At the optB86b-vdW level, the neutral Vac_Ga defect in V3GaC2 (P6_3/mmc) (48-site supercell, all Δμ = 0 relative to the elemental phases) (remark: doubtful: it includes the strain energy of another functional's geometry) shows a ΔEf of 2.45 eV. At the HSE level, a neutral O vacancy (site 3 of 4) in CaPbTi2O6 (Amm2) (30-atom cell, from the pure elements) shows a ΔEf of 5.31 eV. According to HSE06+D3(BJ), a neutral O interstitial in HfZrTaS6 (P312) (27-atom cell, from the pure elements) (remark: doubtful: it includes the strain energy of another functional's geometry) has a ΔEf of -1.70 eV. According to MACE-MPA-0 (machine-learned potential), a neutral Sb-on-Mg antisite in MgCu2SbS4 (I-42m) (32-atom cell, from the pure elements) has a ΔEf of 2.94 eV.